DFT results

Sn-doped InGaZnO<sub>4</sub> (R3m, 25% of Zn sites substituted, 3.1×10²¹ cm⁻³), periodically doped crystal, Ga and Zn segregated by layer, neutral dopants, cell held at the pristine r2SCAN size and shape, no spin-orbit interaction
functional: TASK on r2SCAN geometries
remark: not checked against measurements
calculated mean energy of the Sn s level in the gap (above the valence band edge): 3.07 eV
calculated bottom of the Sn s level in the gap (above the valence band edge): 2.63 eV
calculated top of the Sn s level in the gap (above the valence band edge): 3.29 eV
filling of the Sn s level in the gap: 100 %
share on Sn of the Sn s level in the gap: 31 %